Computed values

TaV5W6 (space group Immm), (001) surface, 6.5 Å film by PBEsol => work function φ 4.9 eV
Co2Ge (space group P4/nmm), (001) surface, 5.8 Å film by PBEsol => surface energy per unit area 1.3 J m-2
AgInZrTe3 (silver indium zirconium telluride) (space group P21/m), (010) surface, 8.2 Å film by LDA => CBM depth below vacuum 4.5 eV
Hf2NiC (space group Cmcm), (001) surface, 10.1 Å film by r2SCAN => surface energy per unit area 2.6 J m-2